When the interface of GaAs with AlAs is measured, the conduction band offset is 0.29 eV (AlAs's edge is the higher, 300 K). r²SCAN+rVV10 with HSE06 band edges predicts that an AlAs(100)/GaAs(100) heterostructure, lattice match 2 (remark: this method missed its lab check) has a conduction band offset of AlAs with respect to GaAs of 0.06 eV.

r²SCAN+rVV10 gives Ir(111)/β-gallia-type Ga2O3(010) (remark: this method failed a lab check: a work of adhesion's change between two substrates) a W_sep of 2.12 J/m2, a work of adhesion (lesser of the work of separation and twice the metal surface energy) of 2.12 J/m2 and a wetting angle θ of 106 deg.

r²SCAN+rVV10 predicts that I4/mcm CuAl2(110) on I4/mcm Ta2Ni(110) has a W_sep of 4.81 J/m2, a shortest nearest-neighbor distance across the interface of 2.69 Å and a CPD of 0.52 eV.

r²SCAN+rVV10 gives P4/nmm ZrS(001) on Immm V3B4(112) a W_sep of 1.53 J/m2, a shortest nearest-neighbor distance across the interface of 2.10 Å and a CPD of -1.42 eV.

r²SCAN+rVV10 gives HfS3(001) on top of Bi2Te2Se(0001) a W_sep of 0.29 J/m2, a shortest nearest-neighbor distance across the interface of 3.73 Å and an interface dipole potential of -0.07 eV.

r²SCAN predicts that Zr2Ga on N-terminated diamond(001) has an interface energy of 1.42 J/m2.

r²SCAN+rVV10 predicts that NiSb2(110) on top of Y2Si2O7(010) has a shortest nearest-neighbor distance across the interface of 2.14 Å and an interface dipole potential of 1.88 eV.

HSE06 + spin-orbit coupling gives AlN/Al0.3125Ga0.6875N on GaN(0001) a conduction band offset of Al0.3125Ga0.6875N with respect to AlN of -1.009 eV, a theoretical E_g(AlN) of 5.080 eV and a theoretical E_g(Al0.3125Ga0.6875N) of 3.795 eV.